Simulation summary

[HISS] hydrogen interstitial close to the amorphous ZrO2/amorphous Al2O3 interface, distance to interface 2 = 0.3 Å, in a-Al2O3, CN(O) = 1 at q = +1, CN(Zr) = 2 at q = -1 (remark: one site in one model; a metastable level in HSE06; the H stays a proton, with its electrons on the stack's own atoms; the same calculation in HSE06 missed its lab check): thermodynamic charge-state transition energy (+1/0) measured from the valence band top of amorphous ZrO2 = 5.33 eV, thermodynamic charge-state transition energy (0/-1) measured from the valence band top of amorphous ZrO2 = 2.92 eV
[r2SCAN] missing O atom near the interface of amorphous ZrO2 with amorphous SiO2, 0.3 Å into the a-ZrO2 from interface 1 (remark: one site in one model; one charge is only metastable; the glass itself may hold the carrier; the same calculation in HSE06 missed its lab check): thermodynamic charge-state transition energy (-1/-2) measured from the valence band top of amorphous ZrO2 = 4.00 eV